First-principles data

With DFT (r2SCAN), we obtain for CuMnO2 (P-1) (on the lattice of NaMnO2) a near-Fermi-level density of states (DOS, window half-width ≈ 0.4 eV) of 0.276 states/eV per atom.

Calculations on Nb3AsP2 (Cm) (Cm order with 25% unlike pairs) with DFT (PBEsol) yield a near-Fermi-level density of states (DOS, window half-width ≈ 0.4 eV) of 0.268 states/eV per atom and a ΔE relative to the Cm ordered structure (50% unlike pairs) of -3.201 meV/atom.